First-principles data

| compound | space group | system | functional | remark | surface energy [J/m²] |
|---|---|---|---|---|---|
| (11-20) NiPt3Ge4Te4 surface | #146 | spin polarisation off | r2SCAN+rVV10 | - | 1.22 |
| Y3InC2 | Cmcm | (021) surface | DFT-r2SCAN | - | 1.27 |
| (111) KBaBiUO7 surface | #40 | - | DFT-r2SCAN | - | 0.76 |
| (11-20) ordered Hf0.5Zr0.5 surface | #187 | - | DFT-r2SCAN | - | 1.87 |
| CdCrTe2 | I-42d | (101) surface | DFT-r2SCAN | - | 0.41 |
| (110) Tl2ZnSiTe4 surface | #121 | - | r2SCAN+rVV10 | may be polar | 0.57 |
| (001) WO3 surface | #5 | - | DFT-r2SCAN | - | 0.53 |
| (112) Sr3Ca2Ge2N6 surface | #15 | - | DFT-r2SCAN | - | 1.06 |
| (11-20) Au2Cd3 surface | #164 | - | r2SCAN+rVV10 | - | 0.98 |
| (11-22) GaGeP surface | #156 | - | DFT-r2SCAN | - | 0.98 |
| (110) Mg3Pt3Ge4 surface | #229 | - | DFT-r2SCAN | - | 1.11 |
| Al5Sb3Te3 | Pmm2 | (010) surface | r2SCAN+rVV10 | - | 0.71 |
| (10-10) Mg2ZnN2 surface | #166 | - | DFT-r2SCAN | - | 1.15 |
| Li2CdSiTe4 | I-4 | (112) surface | DFT-r2SCAN | - | 0.38 |
| TlLaTeSe | F-43m | (211) surface | r2SCAN+rVV10 | - | 0.56 |
| Cs3TlCu4Ge4Se12 | P4cc | (201) surface | DFT-r2SCAN | perhaps lowered by a distortion | 0.21 |